formula, theory, ΔE to next VB (same spin) [eV], depth of the opposite-spin valence-band top below the VBM [eV]
alpha-K3NiO2, DFT-r2SCAN, 0.00, 0.50